First-principles data

When Ag5HgSbO6 (space group #163) is calculated with r2SCAN, the ΔH_f is -0.60 eV per atom.